Computed values

- complex of one oxygen vacancy and one added sulfur atom near the boundary between an amorphous Al2O3 film and bixbyite-phase In2O3(001), 0.1 angstroms inside the Al2O3 (amorphous) from interface 1: HSE06 (remark: one site in one model; a metastable level; this method missed its lab check) +2/+1 thermodynamic transition level with respect to the VBM of bixbyite In2O3 2.38 eV, +1/0 thermodynamic transition level with respect to the VBM of bixbyite In2O3 1.36 eV